Simulation summary

Crystal & Space group & Functional & Result & measured \\
\hline
ordered KGa0.5Al0.5Te2 & #132 & r2SCAN+rVV10 & crystal density 4.50 g cm⁻³; energy relative to the most stable decomposition products 0 meV per atom; E_coh 3.23 eV per atom & - \\
CaMoN2 & P63/mmc & r2SCAN & crystal density 6.07 g cm⁻³; energy relative to the most stable decomposition products -103 meV per atom; E_coh 5.41 eV per atom & - \\
TiNi2Li2O5 & #5 & r2SCAN+U & crystal density 4.87 g cm⁻³; energy relative to the most stable decomposition products 15 meV per atom & - \\
RaB2S4 & #97 & r2SCAN & crystal density 3.92 g cm⁻³; energy relative to the most stable decomposition products 43 meV per atom; E_coh 4.76 eV per atom & - \\
Mg2BaSb2 & #164 & r2SCAN+rVV10 & crystal density 4.44 g cm⁻³; energy relative to the most stable decomposition products -112 meV per atom; E_coh 3.25 eV per atom & density 4.47 g/cm³ (Al2CaSi2 type, X-ray density) \\
Al2ScO3N & #160 & r2SCAN & crystal density 3.67 g cm⁻³ & - \\
zinc squarate (ZnC4O4) & #82 & r2SCAN & crystal density 2.72 g cm⁻³; energy relative to the most stable decomposition products 377 meV per atom; E_coh 5.54 eV per atom & - \\
lead(II) hexacyanoferrate(II) (Pb2Fe(CN)6) & #147 & r2SCAN+rVV10 & crystal density 4.49 g cm⁻³; energy relative to the most stable decomposition products 206 meV per atom; E_coh 5.58 eV per atom & - \\
Pb4AuRb3H2 & #8 & r2SCAN+rVV10 & crystal density 6.50 g cm⁻³; energy relative to the most stable decomposition products 21 meV per atom; E_coh 2.57 eV per atom & - \\
ReNb3Cs2O12 & #146 & r2SCAN & crystal density 5.33 g cm⁻³; energy relative to the most stable decomposition products 16 meV per atom; E_coh 6.04 eV per atom & - \\
NdBr3 & Cmcm & r2SCAN+rVV10 & crystal density 5.34 g cm⁻³; energy relative to the most stable decomposition products -238 meV per atom & density 5.3 g/cm³ \\
bismuth orthotantalate (BiTaO4) & #15 & r2SCAN+rVV10 & crystal density 9.64 g cm⁻³; E_coh 6.16 eV per atom & BiTaO4 (phase not stated): density 9.149 g/cm³ (from XRD lattice parameters) \\